Computed values

Formula; Symmetry; Case; Functional; Work function [eV]
tetragonal MgPd3Sc2(110) surface; No. 123; 9.3 Å thick film; PBEsol; 3.83
rhombohedral AuMg4PdPt2(10-10) surface; No. 166; 3.9 Å thick film; PBEsol; 3.82